Relaxed structures from a DFT study of these cases:
- Si on Ga's site with added H near the interface of pseudomorphic Al0.25Ga0.75N on GaN(0001)
- Si on Ga's site near the interface of pseudomorphic Al0.25Ga0.75N on GaN(0001)

They can include metastable forms and reference structures, such as a clean host or a free molecule. Learned potentials proposed many of the starting structures, and made any amorphous part.

A periodic cell (Al20Ga139HN160Si, charge +1, net moment 1 μB), relaxed in r2SCAN:
321
Lattice="12.7344 0 0 0 11.0283 0 0 0 25.7721" pbc="T T T"
N 3.182 1.836 0.667
N 6.366 1.839 0.715
N 9.549 1.838 0.671
N 12.733 1.838 0.715
N 1.589 4.593 0.715
N 4.776 4.593 0.713
N 7.956 4.593 0.718
N 11.142 4.593 0.715
N 3.183 7.352 0.714
N 6.366 7.351 0.671
N 9.549 7.352 0.718
N 12.732 7.35 0.67
N 1.592 10.107 0.715
N 4.773 10.107 0.714
N 7.959 10.106 0.715
N 11.139 10.106 0.716
Ga 1.596 0.921 1.34
Ga 4.768 0.921 1.34
Ga 7.962 0.92 1.341
Ga 11.136 0.92 1.341
Ga 3.183 3.668 1.339
Ga 9.55 3.669 1.343
Ga 1.585 6.435 1.341
Ga 4.779 6.434 1.342
Ga 7.952 6.435 1.345
Ga 11.146 6.435 1.344
Ga 6.366 9.183 1.343
Ga 12.733 9.183 1.342
Ga 6.365 3.675 1.354
Ga 12.733 3.675 1.353
Ga 3.183 9.189 1.351
Ga 9.549 9.189 1.355
N 1.595 0.92 3.293
N 4.773 0.919 3.292
N 7.96 0.918 3.294
N 11.141 0.918 3.294
N 0 3.676 3.302
N 3.184 3.672 3.292
N 6.368 3.676 3.303
N 9.551 3.675 3.297
N 1.59 6.434 3.294
N 4.778 6.433 3.295
N 7.958 6.434 3.298
N 11.144 6.434 3.297
N 0 9.187 3.296
N 3.184 9.19 3.299
N 6.368 9.187 3.297
N 9.55 9.188 3.305
Ga 0.001 1.836 3.927
Ga 3.184 1.838 3.933
Ga 6.366 1.836 3.928
Ga 9.551 1.837 3.929
Ga 1.594 4.594 3.927
Ga 4.774 4.594 3.928
Ga 7.959 4.596 3.932
Ga 11.143 4.596 3.931
Ga 0.001 7.351 3.934
Ga 3.184 7.352 3.927
Ga 6.367 7.351 3.936
Ga 9.551 7.351 3.934
Ga 1.593 10.11 3.927
Ga 4.775 10.11 3.928
Ga 7.959 10.109 3.932
Ga 11.143 10.109 3.931
N 0.003 1.837 5.882
N 3.186 1.838 5.887
N 6.367 1.837 5.884
N 9.552 1.837 5.883
N 1.597 4.594 5.883
N 4.775 4.594 5.883
N 7.959 4.597 5.891
N 11.145 4.597 5.89
N 0.001 7.35 5.891
N 3.186 7.353 5.883
N 6.37 7.351 5.893
N 9.553 7.352 5.895
N 1.596 10.11 5.882
N 4.775 10.111 5.883
N 7.962 10.11 5.891
N 11.143 10.109 5.889
Ga 1.595 0.919 6.517
Ga 4.776 0.919 6.519
Ga 7.959 0.923 6.514
Ga 11.145 0.923 6.512
Ga 0.007 3.674 6.512
Ga 3.186 3.675 6.52
Ga 6.364 3.675 6.514
Ga 9.552 3.673 6.51
Ga 1.599 6.43 6.512
Ga 4.773 6.43 6.514
Ga 7.962 6.434 6.524
Ga 11.144 6.433 6.522
Ga 0.006 9.193 6.509
Ga 3.186 9.19 6.518
Ga 6.364 9.193 6.511
Ga 9.552 9.19 6.523
N 1.597 0.919 8.475
N 4.777 0.919 8.478
N 7.959 0.926 8.473
N 11.147 0.927 8.47
N 0.011 3.674 8.472
N 3.188 3.676 8.479
N 6.363 3.675 8.475
N 9.553 3.67 8.467
N 1.603 6.43 8.47
N 4.774 6.429 8.472
N 7.965 6.435 8.499
N 11.145 6.434 8.496
N 0.01 9.195 8.466
N 3.188 9.189 8.48
N 6.363 9.194 8.468
N 9.553 9.191 8.5
Ga 0.008 1.836 9.105
Ga 3.187 1.839 9.108
Ga 6.365 1.839 9.109
Ga 9.554 1.836 9.104
Ga 1.599 4.596 9.107
Ga 4.776 4.596 9.113
Ga 7.96 4.579 9.087
Ga 11.148 4.577 9.085
Ga 0.022 7.36 9.082
Ga 3.189 7.351 9.109
Ga 6.354 7.361 9.085
Ga 9.556 7.353 9.114
Ga 1.599 10.113 9.107
Ga 4.776 10.113 9.111
Ga 7.944 10.12 9.089
Ga 11.163 10.122 9.086
N 11.149 4.563 11.048
N 0.037 7.365 11.04
N 6.345 7.365 11.046
N 11.173 10.133 11.047
N 0.011 1.833 11.068
N 3.188 1.839 11.068
N 6.362 1.84 11.075
N 9.553 1.837 11.069
N 1.6 4.599 11.072
N 4.778 4.601 11.081
N 7.959 4.569 11.051
N 3.193 7.352 11.075
N 1.598 10.112 11.069
N 4.781 10.112 11.077
N 7.933 10.131 11.052
N 9.56 7.353 11.166
Ga 7.885 6.392 11.607
Ga 11.238 6.385 11.607
Ga 9.555 9.292 11.605
Ga 1.602 0.918 11.706
Ga 4.773 0.92 11.709
Ga 7.954 0.936 11.706
Ga 11.153 0.936 11.707
Ga 0.019 3.663 11.693
Ga 3.187 3.672 11.706
Ga 6.36 3.67 11.702
Ga 9.552 3.669 11.702
Ga 1.611 6.433 11.707
Ga 4.772 6.436 11.715
Ga 0.013 9.195 11.699
Ga 3.187 9.192 11.696
Ga 6.362 9.19 11.71
Ga 9.58 7.358 13.544
N 0.003 3.674 13.646
N 7.918 6.443 13.612
N 11.22 6.427 13.612
N 3.189 9.191 13.649
N 9.555 9.239 13.594
N 1.626 0.935 13.671
N 4.752 0.936 13.678
N 7.991 0.938 13.673
N 11.111 0.941 13.676
N 3.189 3.639 13.674
N 6.383 3.689 13.669
N 9.544 3.653 13.683
N 1.569 6.454 13.676
N 4.828 6.458 13.695
N 6.377 9.139 13.69
N -0.001 9.154 13.667
Ga 0.006 1.835 14.286
Al 3.186 1.835 14.274
Ga 6.37 1.841 14.288
Al 9.549 1.841 14.274
Ga 1.596 4.594 14.285
Ga 4.773 4.594 14.288
Ga 7.966 4.615 14.282
Ga 11.15 4.585 14.278
Al 6.392 7.345 14.28
Al 0.01 7.358 14.268
Ga 3.191 7.357 14.286
Ga 1.597 10.11 14.284
Ga 4.777 10.108 14.286
Ga 7.955 10.116 14.283
Ga 11.153 10.113 14.284
H 9.353 7.261 15.492
N 3.185 1.827 16.17
N 6.377 1.897 16.247
N 9.534 1.866 16.172
N 12.727 1.864 16.245
N 1.556 4.574 16.244
N 4.799 4.574 16.247
N 11.168 4.579 16.24
N 6.503 7.265 16.233
N 12.702 7.348 16.167
N 3.199 7.385 16.247
N 1.618 10.08 16.244
N 4.763 10.07 16.248
N 7.99 10.094 16.244
N 11.083 10.068 16.245
N 7.918 4.74 16.309
N 9.388 7.299 16.506
Al 0.003 3.663 16.847
Ga 1.596 0.914 16.852
Ga 4.774 0.921 16.852
Ga 7.959 0.936 16.858
Ga 11.127 0.925 16.852
Ga 3.174 3.657 16.853
Al 6.346 3.688 16.86
Ga 9.56 3.683 16.87
Ga 1.585 6.431 16.851
Ga 4.766 6.412 16.866
Si 7.88 6.4 16.939
Ga 11.186 6.392 16.904
Al 3.184 9.188 16.851
Ga 6.382 9.189 16.87
Al 9.524 9.236 16.905
Ga 12.728 9.183 16.858
N 6.359 3.674 18.739
N 12.726 3.674 18.735
N 7.894 6.438 18.696
N 3.179 9.188 18.738
N 1.62 0.934 18.805
N 4.739 0.934 18.804
N 7.987 0.936 18.809
N 11.101 0.935 18.804
N 3.177 3.634 18.806
N 9.544 3.64 18.811
N 4.799 6.448 18.808
N 11.169 6.446 18.83
N 1.549 6.451 18.803
N 6.366 9.147 18.811
N 12.726 9.149 18.809
N 9.541 9.193 18.767
Al 3.177 1.833 19.415
Ga 6.358 1.837 19.422
Al 9.547 1.831 19.421
Ga 12.732 1.84 19.418
Ga 1.58 4.588 19.418
Ga 4.766 4.584 19.426
Ga 7.941 4.56 19.426
Ga 11.151 4.578 19.439
Al 0.002 7.354 19.429
Ga 3.17 7.36 19.421
Al 6.338 7.357 19.416
Ga 9.554 7.364 19.425
Ga 1.593 10.105 19.419
Ga 4.758 10.106 19.421
Ga 7.953 10.114 19.44
Ga 11.141 10.111 19.433
N 3.18 1.834 21.299
N 9.545 1.837 21.302
N 6.37 7.344 21.288
N 12.729 7.351 21.307
N 6.363 1.875 21.371
N 12.729 1.873 21.369
N 1.553 4.573 21.369
N 4.803 4.574 21.371
N 7.92 4.581 21.361
N 11.171 4.572 21.379
N 3.18 7.387 21.37
N 9.534 7.381 21.359
N 1.62 10.087 21.37
N 4.739 10.086 21.37
N 7.985 10.09 21.38
N 11.105 10.088 21.377
Ga 1.595 0.92 21.981
Ga 4.763 0.92 21.983
Ga 7.96 0.924 21.988
Ga 11.132 0.922 21.986
Ga 3.177 3.663 21.982
Al 6.359 3.674 21.982
Ga 9.547 3.665 21.986
Al 12.733 3.671 21.985
Ga 1.581 6.433 21.985
Ga 4.776 6.433 21.981
Ga 7.944 6.434 21.994
Ga 11.146 6.433 21.985
Al 3.178 9.188 21.982
Ga 6.361 9.179 21.984
Al 9.544 9.189 21.983
Ga 12.732 9.181 21.988
N 1.624 0.937 23.931
N 4.738 0.937 23.931
N 7.991 0.937 23.935
N 11.104 0.937 23.934
N 3.181 3.634 23.931
N 9.545 3.635 23.932
N 6.366 3.675 23.867
N 12.731 3.674 23.87
N 1.554 6.451 23.933
N 4.809 6.452 23.929
N 7.92 6.451 23.934
N 11.172 6.452 23.931
N 6.364 9.145 23.931
N 12.731 9.148 23.935
N 3.181 9.188 23.868
N 9.547 9.185 23.867
Al 3.181 1.836 24.546
Ga 6.364 1.841 24.54
Ga 12.732 1.84 24.541
Ga 1.585 4.59 24.54
Ga 4.776 4.591 24.538
Ga 7.951 4.59 24.545
Ga 11.144 4.591 24.54
Ga 3.181 7.355 24.539
Ga 9.548 7.355 24.545
Al 12.732 7.35 24.548
Ga 1.593 10.105 24.54
Ga 4.768 10.104 24.539
Ga 7.96 10.103 24.54
Ga 11.135 10.104 24.54
Al 9.548 1.836 24.55
Al 6.363 7.35 24.551

A periodic cell (Al20Ga139HN160Si, charge +2), relaxed in r2SCAN:
321
Lattice="12.7344 0 0 0 11.0283 0 0 0 25.7721" pbc="T T T"
N 0.001 1.841 0.715
N 3.184 1.84 0.671
N 6.369 1.843 0.717
N 9.552 1.84 0.669
N 1.591 4.595 0.713
N 4.779 4.596 0.711
N 7.959 4.596 0.713
N 11.145 4.596 0.712
N 0.001 7.353 0.667
N 3.186 7.354 0.713
N 6.369 7.353 0.668
N 9.551 7.354 0.714
N 1.594 10.109 0.716
N 4.776 10.109 0.714
N 7.962 10.109 0.713
N 11.141 10.109 0.715
Ga 1.598 0.923 1.345
Ga 4.771 0.923 1.344
Ga 7.966 0.923 1.344
Ga 11.138 0.923 1.344
Ga 3.185 3.672 1.343
Ga 9.552 3.671 1.344
Ga 1.588 6.437 1.343
Ga 4.782 6.437 1.345
Ga 7.955 6.437 1.346
Ga 11.149 6.437 1.344
Ga 0.001 9.184 1.344
Ga 6.368 9.185 1.345
Ga 0.001 3.677 1.354
Ga 6.368 3.678 1.357
Ga 3.185 9.191 1.355
Ga 9.552 9.191 1.356
N 1.594 0.919 3.298
N 4.774 0.918 3.297
N 7.962 0.918 3.296
N 11.141 0.918 3.297
N 0.001 3.675 3.303
N 3.185 3.673 3.296
N 6.368 3.675 3.305
N 9.551 3.672 3.297
N 1.591 6.433 3.296
N 4.778 6.433 3.297
N 7.958 6.433 3.298
N 11.145 6.433 3.296
N 0 9.187 3.297
N 3.184 9.189 3.304
N 6.368 9.186 3.298
N 9.551 9.188 3.304
Ga 0.001 1.836 3.933
Ga 3.184 1.836 3.936
Ga 6.368 1.834 3.933
Ga 9.551 1.836 3.936
Ga 1.593 4.594 3.932
Ga 4.775 4.594 3.933
Ga 7.961 4.594 3.934
Ga 11.143 4.594 3.932
Ga 3.184 7.35 3.933
Ga 9.552 7.35 3.934
Ga 0.001 7.351 3.936
Ga 6.368 7.351 3.938
Ga 1.591 10.108 3.933
Ga 4.777 10.108 3.934
Ga 7.959 10.108 3.934
Ga 11.144 10.108 3.933
N 0 1.833 5.89
N 3.184 1.833 5.892
N 6.368 1.832 5.89
N 9.551 1.832 5.892
N 1.592 4.591 5.889
N 4.775 4.591 5.89
N 7.96 4.591 5.891
N 11.143 4.591 5.889
N 0.001 7.349 5.891
N 3.184 7.348 5.891
N 6.368 7.348 5.894
N 9.551 7.348 5.891
N 1.592 10.105 5.891
N 4.776 10.105 5.891
N 7.959 10.105 5.891
N 11.143 10.105 5.89
Ga 1.591 0.914 6.52
Ga 4.776 0.914 6.521
Ga 7.959 0.914 6.523
Ga 11.143 0.914 6.521
Ga 0.001 3.672 6.52
Ga 3.183 3.672 6.519
Ga 6.367 3.67 6.517
Ga 9.553 3.671 6.518
Ga 1.592 6.429 6.519
Ga 4.774 6.428 6.52
Ga 7.96 6.428 6.52
Ga 11.144 6.428 6.518
Ga 0 9.186 6.521
Ga 3.184 9.187 6.521
Ga 6.367 9.187 6.522
Ga 9.551 9.187 6.52
N 1.591 0.912 8.48
N 4.776 0.911 8.484
N 7.959 0.911 8.486
N 11.143 0.911 8.483
N 0 3.67 8.483
N 3.182 3.669 8.48
N 6.366 3.666 8.479
N 9.554 3.667 8.479
N 1.591 6.427 8.48
N 4.774 6.426 8.483
N 7.96 6.426 8.484
N 11.144 6.426 8.479
N 3.184 9.185 8.485
N 6.367 9.184 8.485
N 9.55 9.186 8.484
N 12.733 9.184 8.483
Ga 0 1.83 9.107
Ga 3.182 1.831 9.104
Ga 6.367 1.829 9.108
Ga 9.552 1.83 9.106
Ga 1.592 4.59 9.106
Ga 4.774 4.585 9.102
Ga 7.961 4.582 9.095
Ga 11.143 4.589 9.106
Ga 0 7.346 9.106
Ga 3.18 7.346 9.104
Ga 6.365 7.345 9.1
Ga 9.556 7.347 9.098
Ga 1.589 10.104 9.107
Ga 4.776 10.103 9.11
Ga 7.958 10.102 9.112
Ga 11.143 10.103 9.11
N 3.182 1.828 11.067
N 6.367 1.828 11.078
N 9.551 1.827 11.072
N 12.733 1.827 11.072
N 1.593 4.59 11.071
N 4.774 4.581 11.069
N 7.964 4.575 11.06
N 11.141 4.59 11.075
N -0.001 7.345 11.07
N 3.179 7.344 11.071
N 6.366 7.339 11.072
N 9.559 7.346 11.065
N 1.588 10.102 11.073
N 4.78 10.101 11.082
N 7.954 10.098 11.087
N 11.14 10.1 11.079
Ga 7.973 6.413 11.646
Ga 1.591 0.912 11.697
Ga 4.772 0.915 11.697
Ga 7.96 0.913 11.697
Ga 11.143 0.91 11.7
Ga 0.002 3.667 11.685
Ga 3.179 3.665 11.692
Ga 6.369 3.668 11.684
Ga 9.555 3.663 11.692
Ga 1.587 6.427 11.698
Ga 4.764 6.417 11.676
Ga 11.147 6.427 11.697
Ga -0.001 9.181 11.7
Ga 3.179 9.184 11.687
Ga 6.364 9.175 11.697
Ga 9.551 9.179 11.693
N 0.001 3.668 13.642
N 7.952 6.415 13.611
N 3.183 9.188 13.649
N 1.619 0.929 13.666
N 4.747 0.931 13.673
N 7.987 0.924 13.675
N 11.109 0.923 13.671
N 3.181 3.633 13.661
N 9.553 3.631 13.674
N 6.377 3.675 13.657
N 1.558 6.449 13.67
N 4.793 6.428 13.655
N 11.166 6.447 13.68
N 6.363 9.109 13.703
N 12.729 9.15 13.67
N 9.538 9.169 13.671
Al 6.383 7.269 14.137
Ga 7.974 4.587 14.247
Ga -0.001 1.83 14.274
Al 3.174 1.835 14.253
Ga 6.367 1.833 14.27
Al 9.555 1.828 14.255
Ga 1.59 4.592 14.27
Ga 4.765 4.576 14.265
Ga 11.152 4.585 14.268
Ga 9.538 7.325 14.251
Ga 3.18 7.351 14.264
Al 12.732 7.351 14.262
Ga 1.585 10.107 14.276
Ga 4.772 10.103 14.258
Ga 7.946 10.101 14.262
Ga 11.14 10.099 14.277
N 6.552 7.075 16.108
N 3.157 1.865 16.153
N 6.378 1.904 16.24
N 9.56 1.859 16.156
N 12.725 1.867 16.236
N 1.559 4.59 16.232
N 4.811 4.584 16.231
N 11.184 4.578 16.232
N 3.21 7.403 16.231
N 12.714 7.357 16.163
H 6.81 8.06 16.168
N 1.612 10.091 16.239
N 4.71 10.149 16.237
N 7.973 10.113 16.248
N 11.075 10.063 16.242
N 7.964 4.682 16.282
N 9.413 7.294 16.283
Ga 1.585 0.923 16.847
Ga 11.139 0.909 16.846
Ga 4.726 1.02 16.847
Al 0.01 3.671 16.838
Ga 3.168 3.688 16.844
Al 6.364 3.7 16.846
Si 8.028 6.343 16.849
Ga 1.582 6.443 16.841
Ga 12.723 9.187 16.848
Ga 7.996 0.995 16.854
Ga 9.598 3.668 16.857
Ga 4.746 6.41 16.854
Ga 11.164 6.415 16.852
Al 3.164 9.202 16.852
Al 9.522 9.176 16.859
Ga 6.318 9.686 17.051
N 7.929 6.449 18.618
N 0.003 3.68 18.726
N 6.37 3.686 18.724
N 3.182 9.201 18.735
N 9.541 9.189 18.734
N 1.626 0.945 18.799
N 7.994 0.948 18.801
N 11.107 0.938 18.797
N 4.742 0.952 18.799
N 9.557 3.643 18.797
N 3.187 3.651 18.794
N 1.563 6.462 18.792
N 4.817 6.467 18.781
N 11.176 6.454 18.793
N 6.361 9.198 18.847
N 12.73 9.157 18.798
Ga 0.001 1.849 19.415
Al 9.561 1.843 19.421
Al 3.174 1.854 19.418
Ga 6.365 1.855 19.425
Ga 1.586 4.6 19.414
Ga 4.779 4.597 19.417
Ga 7.957 4.572 19.403
Ga 11.162 4.592 19.421
Al 0.006 7.36 19.412
Ga 3.179 7.37 19.418
Al 6.367 7.362 19.372
Ga 9.57 7.365 19.401
Ga 1.587 10.116 19.419
Ga 11.144 10.111 19.418
Ga 4.717 10.137 19.471
Ga 8.002 10.134 19.466
N 6.386 7.357 21.249
N 3.185 1.846 21.296
N 9.551 1.845 21.297
N 7.928 4.593 21.338
N 0.001 7.356 21.291
N 9.543 7.389 21.338
N 0 1.88 21.363
N 6.37 1.885 21.366
N 1.56 4.582 21.361
N 4.811 4.586 21.357
N 11.178 4.581 21.362
N 3.19 7.397 21.361
N 1.624 10.095 21.365
N 4.739 10.1 21.391
N 7.997 10.101 21.385
N 11.108 10.092 21.363
Ga 1.598 0.929 21.983
Ga 4.767 0.94 21.997
Ga 7.968 0.939 21.996
Ga 11.138 0.927 21.984
Al 0.004 3.679 21.98
Ga 3.183 3.677 21.982
Al 6.368 3.687 21.976
Ga 9.555 3.676 21.979
Ga 1.587 6.441 21.981
Ga 4.79 6.446 21.97
Ga 7.954 6.444 21.982
Ga 11.153 6.44 21.977
Ga 0.001 9.186 21.983
Al 3.176 9.193 21.992
Ga 6.37 9.183 21.981
Al 9.557 9.191 21.984
N 1.628 0.943 23.929
N 4.743 0.945 23.936
N 7.994 0.943 23.935
N 11.108 0.942 23.929
N 3.187 3.641 23.927
N 9.55 3.641 23.923
N 0.001 3.679 23.864
N 6.372 3.682 23.858
N 1.559 6.457 23.926
N 4.816 6.46 23.917
N 7.925 6.457 23.921
N 11.176 6.458 23.922
N 6.368 9.149 23.923
N 0.001 9.153 23.928
N 3.183 9.193 23.871
N 9.553 9.188 23.864
Ga 0.001 1.846 24.542
Ga 6.369 1.85 24.546
Ga 1.589 4.596 24.54
Ga 4.783 4.598 24.537
Ga 7.956 4.596 24.542
Ga 11.148 4.596 24.538
Al 0.001 7.355 24.547
Ga 3.186 7.359 24.54
Ga 9.553 7.358 24.544
Ga 1.595 10.111 24.544
Ga 4.772 10.109 24.542
Ga 7.965 10.108 24.541
Ga 11.14 10.109 24.542
Al 3.184 1.843 24.551
Al 9.553 1.842 24.55
Al 6.369 7.355 24.55

A periodic cell (Al20Ga139HN160Si, charge +2), relaxed in r2SCAN:
321
Lattice="12.7344 0 0 0 11.0283 0 0 0 25.7721" pbc="T T T"
N 0.003 1.841 0.719
N 3.187 1.839 0.67
N 6.37 1.843 0.714
N 9.553 1.841 0.672
N 1.593 4.595 0.718
N 4.78 4.596 0.712
N 7.96 4.598 0.714
N 11.146 4.593 0.725
N 0.006 7.355 0.681
N 3.189 7.355 0.715
N 6.372 7.353 0.668
N 9.553 7.355 0.722
N 1.597 10.109 0.718
N 4.778 10.109 0.714
N 7.961 10.111 0.721
N 11.145 10.111 0.725
Ga 4.773 0.923 1.347
Ga 3.187 3.67 1.348
Ga 4.784 6.437 1.348
Ga 1.601 0.923 1.35
Ga 7.965 0.926 1.351
Ga 11.139 0.926 1.354
Ga 0.005 3.676 1.365
Ga 6.369 3.678 1.36
Ga 9.551 3.671 1.353
Ga 1.593 6.437 1.353
Ga 7.955 6.438 1.354
Ga 11.152 6.437 1.354
Ga 0.005 9.187 1.356
Ga 3.187 9.191 1.36
Ga 6.368 9.185 1.351
Ga 9.553 9.193 1.364
N 1.593 0.92 3.301
N 4.773 0.92 3.299
N 7.96 0.92 3.301
N 11.14 0.921 3.303
N 0 3.676 3.311
N 3.184 3.674 3.299
N 6.367 3.676 3.306
N 9.549 3.674 3.303
N 1.59 6.434 3.303
N 4.777 6.434 3.299
N 7.957 6.434 3.303
N 11.144 6.434 3.304
N 0 9.189 3.305
N 3.183 9.19 3.307
N 6.366 9.187 3.301
N 9.55 9.19 3.31
Ga 0 1.837 3.942
Ga 3.183 1.838 3.942
Ga 6.366 1.837 3.939
Ga 9.549 1.838 3.945
Ga 1.593 4.595 3.941
Ga 4.774 4.595 3.939
Ga 7.958 4.595 3.942
Ga 11.141 4.595 3.941
Ga 0 7.352 3.945
Ga 3.184 7.351 3.94
Ga 6.366 7.352 3.944
Ga 9.55 7.351 3.942
Ga 1.591 10.11 3.941
Ga 4.775 10.11 3.939
Ga 7.957 10.11 3.94
Ga 11.143 10.11 3.942
N 3.18 1.836 5.895
N 6.364 1.836 5.894
N 9.547 1.836 5.898
N 12.73 1.836 5.896
N 1.588 4.593 5.896
N 4.771 4.593 5.894
N 7.955 4.593 5.896
N 11.138 4.593 5.896
N 3.18 7.35 5.894
N 6.363 7.35 5.897
N 9.547 7.35 5.897
N 12.731 7.35 5.898
N 1.588 10.107 5.896
N 4.772 10.108 5.894
N 7.955 10.108 5.895
N 11.139 10.108 5.896
Ga 1.587 0.917 6.528
Ga 4.771 0.917 6.527
Ga 7.954 0.917 6.529
Ga 11.139 0.917 6.53
Ga 3.179 3.674 6.527
Ga 6.362 3.674 6.527
Ga 9.547 3.674 6.528
Ga 12.73 3.674 6.529
Ga 1.588 6.431 6.528
Ga 4.77 6.431 6.527
Ga 7.955 6.431 6.528
Ga 11.139 6.431 6.528
Ga 3.18 9.188 6.528
Ga 6.363 9.19 6.527
Ga 9.547 9.189 6.528
Ga 12.73 9.189 6.529
N 1.584 0.916 8.486
N 4.768 0.915 8.485
N 7.952 0.915 8.488
N 11.136 0.915 8.488
N 3.176 3.673 8.486
N 6.359 3.672 8.488
N 9.545 3.672 8.488
N 12.726 3.673 8.49
N 1.584 6.43 8.487
N 4.766 6.429 8.485
N 7.952 6.43 8.488
N 11.136 6.429 8.487
N 3.176 9.187 8.488
N 6.361 9.188 8.486
N 9.544 9.188 8.489
N 12.726 9.187 8.488
Ga 3.176 1.834 9.111
Ga 6.359 1.832 9.113
Ga 9.544 1.834 9.114
Ga 12.727 1.833 9.116
Ga 1.585 4.592 9.114
Ga 4.766 4.591 9.112
Ga 7.952 4.589 9.109
Ga 11.135 4.593 9.116
Ga 3.175 7.348 9.114
Ga 9.545 7.349 9.111
Ga 12.727 7.349 9.114
Ga 6.357 7.35 9.107
Ga 1.583 10.107 9.114
Ga 4.769 10.107 9.113
Ga 7.951 10.106 9.116
Ga 11.136 10.106 9.118
N 3.174 1.832 11.071
N 6.358 1.829 11.078
N 9.542 1.833 11.077
N 12.723 1.83 11.079
N 1.583 4.592 11.078
N 4.763 4.591 11.078
N 7.951 4.588 11.076
N 11.13 4.593 11.083
N 3.171 7.345 11.078
N 6.353 7.349 11.07
N 9.542 7.346 11.078
N 12.721 7.347 11.077
N 1.578 10.106 11.076
N 4.769 10.105 11.078
N 7.949 10.104 11.084
N 11.133 10.105 11.084
Ga 1.583 0.914 11.703
Ga 4.763 0.915 11.702
Ga 7.951 0.915 11.703
Ga 11.132 0.914 11.708
Ga 3.171 3.667 11.7
Ga 6.354 3.669 11.687
Ga 9.541 3.668 11.7
Ga 12.725 3.67 11.692
Ga 1.578 6.428 11.704
Ga 4.763 6.428 11.697
Ga 7.945 6.429 11.674
Ga 11.133 6.43 11.704
Ga 3.172 9.187 11.69
Ga 6.356 9.185 11.701
Ga 9.541 9.184 11.697
Ga 12.725 9.185 11.706
N 12.719 3.67 13.65
N 7.911 6.442 13.648
N 3.171 9.187 13.645
N 1.611 0.931 13.671
N 4.736 0.93 13.673
N 7.979 0.928 13.675
N 11.096 0.929 13.681
N 3.17 3.632 13.669
N 9.534 3.639 13.682
N 6.356 3.67 13.653
N 1.542 6.446 13.676
N 4.793 6.445 13.674
N 11.148 6.449 13.691
N 6.357 9.144 13.68
N 12.721 9.15 13.676
N 9.536 9.172 13.67
Ga 7.942 4.594 14.232
Al 6.356 7.34 14.227
Al 3.172 1.829 14.264
Ga 6.356 1.829 14.273
Al 9.536 1.833 14.266
Ga 12.725 1.83 14.277
Ga 1.579 4.587 14.274
Ga 4.755 4.585 14.267
Ga 11.135 4.586 14.274
Ga 9.519 7.334 14.251
Ga 3.167 7.351 14.265
Al 12.719 7.351 14.267
Ga 1.58 10.105 14.276
Ga 4.761 10.103 14.271
Ga 7.946 10.106 14.276
Ga 11.133 10.101 14.28
N 3.179 1.823 16.163
N 6.371 1.886 16.239
N 9.526 1.858 16.169
N 12.72 1.863 16.241
N 1.549 4.569 16.237
N 4.79 4.567 16.231
N 11.159 4.577 16.245
N 6.458 7.271 16.164
N 12.694 7.347 16.172
N 3.184 7.384 16.23
N 1.612 10.081 16.241
N 4.752 10.068 16.237
N 7.982 10.084 16.249
N 7.903 4.71 16.253
N 9.375 7.286 16.304
N 11.079 10.062 16.25
Si 7.884 6.405 16.725
Ga 1.589 0.914 16.84
Ga 4.767 0.917 16.836
Ga 7.954 0.922 16.846
Ga 11.12 0.92 16.83
Ga 3.167 3.652 16.838
Al 6.339 3.681 16.832
Ga 9.551 3.681 16.841
Al 12.729 3.666 16.837
Ga 1.576 6.425 16.828
Ga 4.75 6.407 16.829
Ga 11.126 6.416 16.839
Al 3.177 9.185 16.836
Ga 6.37 9.181 16.837
Al 9.518 9.17 16.838
Ga 12.726 9.182 16.844
N 7.724 6.385 18.533
N 6.364 3.676 18.719
N 12.733 3.681 18.73
N 3.184 9.189 18.728
N 9.565 9.189 18.741
N 1.623 0.937 18.798
N 4.745 0.934 18.793
N 7.994 0.928 18.803
N 11.109 0.962 18.79
N 3.18 3.626 18.794
N 9.549 3.654 18.793
N 1.583 6.437 18.785
N 4.761 6.435 18.778
N 11.243 6.445 18.799
H 8.384 7.13 18.752
N 6.368 9.139 18.789
N 0.002 9.152 18.808
Al 3.183 1.831 19.407
Ga 6.362 1.835 19.409
Al 9.547 1.84 19.41
Ga 0.013 1.854 19.412
Ga 7.945 4.541 19.405
Ga 1.593 4.582 19.412
Ga 4.763 4.577 19.41
Ga 11.162 4.576 19.432
Al 0.09 7.352 19.411
Ga 3.171 7.363 19.411
Al 6.244 7.364 19.39
Ga 1.609 10.115 19.415
Ga 4.761 10.113 19.409
Ga 7.953 10.107 19.432
Ga 11.184 10.176 19.418
Ga 10.021 7.587 19.622
N 3.189 1.836 21.292
N 9.553 1.847 21.292
N 7.934 4.598 21.335
N 6.383 7.346 21.255
N 0.008 7.354 21.294
N 0.005 1.877 21.363
N 6.373 1.883 21.358
N 1.564 4.577 21.363
N 4.811 4.577 21.356
N 11.183 4.578 21.373
N 3.193 7.392 21.361
N 9.59 7.407 21.421
N 1.63 10.091 21.365
N 4.751 10.089 21.358
N 7.998 10.091 21.372
N 11.114 10.096 21.364
Ga 1.605 0.924 21.983
Ga 4.773 0.925 21.98
Ga 7.966 0.934 21.984
Ga 11.142 0.938 21.989
Al 0.013 3.671 21.986
Ga 3.187 3.664 21.981
Al 6.367 3.681 21.973
Ga 9.556 3.672 21.985
Ga 1.603 6.433 21.989
Ga 4.785 6.432 21.978
Ga 7.951 6.441 21.976
Ga 11.201 6.411 22.041
Ga 0.012 9.188 21.99
Al 3.19 9.193 21.98
Ga 6.369 9.183 21.979
Al 9.555 9.234 22.028
N 1.631 0.941 23.929
N 4.747 0.941 23.926
N 7.997 0.943 23.928
N 11.111 0.944 23.932
N 3.19 3.638 23.927
N 9.553 3.641 23.927
N 0.005 3.678 23.869
N 6.377 3.683 23.856
N 1.564 6.456 23.932
N 4.82 6.457 23.921
N 7.934 6.461 23.914
N 6.373 9.149 23.922
N 0.004 9.152 23.933
N 3.189 9.192 23.865
N 9.556 9.2 23.891
N 11.19 6.452 23.959
Ga 0.008 1.845 24.548
Ga 6.37 1.849 24.542
Ga 1.595 4.593 24.547
Ga 4.785 4.595 24.541
Ga 7.959 4.597 24.545
Ga 3.193 7.361 24.544
Ga 1.604 10.11 24.546
Ga 4.775 10.109 24.542
Al 3.189 1.84 24.55
Al 9.553 1.841 24.554
Ga 11.154 4.584 24.559
Al 0.015 7.358 24.567
Al 6.373 7.355 24.551
Ga 9.557 7.362 24.556
Ga 7.96 10.114 24.553
Ga 11.15 10.115 24.559
